DFT results

DFT-r2SCAN predicts that CaScGe2 [Amm2, No. 38] has an average QTAIM charge of Ca of 1.30 e, an average QTAIM charge of Sc of 1.47 e and an average QTAIM charge of Ge of -1.39 e.
DFT-r2SCAN predicts that PtRhO4 [I41md] has an average QTAIM charge of Pt of 1.79 e, an average QTAIM charge of Rh of 1.68 e and an average QTAIM charge of O of -0.87 e.